Computed values

Q: What does r2SCAN give for KScPb2O6 (space group Amm2) (on the lattice of KScTi2O6)?
A: The electron effective mass m* is 0.25 m₀.

Q: What does PBE give for GeSc$_2$Se$_2$Te$_2$ (space group I-4m2, tetragonal) (+1.5% [100] uniaxial strain) (remark: doubtful: the gap is so narrow that the bands may be inverted)?
A: The directionally averaged hole effective mass (harmonic mean) is 0.421 m₀.

Q: What does PET-OMAD-S (machine-learned potential) give for GaCN$_2$ (space group P6$_3$/mmc, hexagonal)?
A: The V/N is 10.9 Å^3/atom.

Task: estimate the PBE result for TiVO$_4$ (space group I-4m2, tetragonal) (+2.4% [001] uniaxial strain).
Answer: a 3.740 Å, unit cell dimension c 9.796 Å, ρ 3.945 g/cm³, avg. NN distance r$_{NN}$ 1.923 Å, minimum distance from O to its nearest neighbors 1.915 Å and distance from oxygen to the furthest atom in its first coordination sphere 2.039 Å